- ordered Sn0.5Ge2.5N4 (I-4), neutral vacant Ge site (site 2 of 2), pure-element reservoirs, 28-atom supercell: N12 (remark: doubtful: it includes the strain energy of another functional's geometry) defect formation enthalpy ΔH_f 7.36 eV
- Ga2Al2BAs5 (R3m), neutral B on the Ga site (site 1 of 2), pure-element reservoirs, 40-atom supercell: r2SCAN defect formation enthalpy ΔH_f 1.56 eV
- Zr-Nb-Mo-Ir compound ZrNbMoIr (F-43m), neutral Nb on the Zr site, pure-element reservoirs, 32-atom supercell: PBEsol defect formation enthalpy ΔH_f 0.66 eV
- Zr2PtPdGa2 (P-6m2), neutral Zr vacancy, 36-atom cell, from the pure elements: r2SCAN+SOC (remark: doubtful: it includes the strain energy of another functional's geometry) defect formation enthalpy ΔH_f 2.21 eV
- Ca2Co4Ge3P (P4mm), neutral Ge-on-P antisite, 40-atom cell, from the pure elements: PBEsol defect formation enthalpy ΔH_f 1.10 eV
- Ag5Ge2O6 (P-31m), neutral vacant Ag site (10-fold site), pure-element reservoirs, 39-atom supercell: MACE-MPA-0 (machine-learned potential) defect formation enthalpy ΔH_f -0.39 eV
- Sn2Si9C (P3m1), neutral vacant Si site (site 1 of 9), pure-element reservoirs, 36-atom supercell: HSE06 (remark: doubtful: it includes the strain energy of another functional's geometry) defect formation enthalpy ΔH_f 1.31 eV
- Ca5MnP4 (calcium manganese phosphide) (Cm), neutral vacant Ca site (site 5 of 5), pure-element reservoirs, 30-atom supercell: PET-OMat-S (machine-learned potential) (remark: not the ground state) defect formation enthalpy ΔH_f 2.69 eV
- Hf2ZrIrAu2Al3 (Amm2), neutral vacant Au site, pure-element reservoirs, 36-atom supercell: rev-vdW-DF2 (remark: doubtful: it includes the strain energy of another functional's geometry) defect formation enthalpy ΔH_f 3.22 eV
- Ni-Ag-In compound NiAgIn4 (P4/mmm), neutral vacant Ni site, pure-element reservoirs, 24-atom supercell: SevenNet-0 (machine-learned potential) defect formation enthalpy ΔH_f 0.57 eV
- In3Ga4P4As3 (R3m), neutral In vacancy (next to 3 As and 1 P), 42-atom cell, from the pure elements: PBEsol (remark: doubtful: it relaxed to a cell whose proportions differ from the given one's by over 8%) defect formation enthalpy ΔH_f 2.39 eV
- Sr4Bi2O (strontium bismuth oxide) (P2_1/m), neutral vacant Sr site (site 3 of 3), pure-element reservoirs, 28-atom supercell: PBEsol defect formation enthalpy ΔH_f 3.03 eV